{"compound": "KAlS2", "space_group": "C2/c", "system": "(001) surface, 10.1 Å film", "method": "LDA", "valence band maximum below the vacuum level [eV]": 5.6}
{"compound": "Ni5Co4Fe4(100) surface", "space_group": "I4/m, no. 87", "system": "4.5 Å thick film", "method": "PBEsol", "surface energy per unit area [J m-2]": 3.0}